Formula	Space group	Case	Method	Remark	Result
Sr₃TiO₅	I4/mcm	substitutional Rb impurity at the Sr site (10-fold site), 1 in 12	HSE06	doubtful: the cells may be in different spin or electronic states, so their differences needn't come from the stated change	calculated max. energy gap near EF 4.099 eV
CaZn2P2	P-3m1	neutral Ca-on-Zn antisite, 30-atom cell	WC	-	calculated max. energy gap near EF 0.853 eV; calculated occupied-unoccupied gap 0.853 eV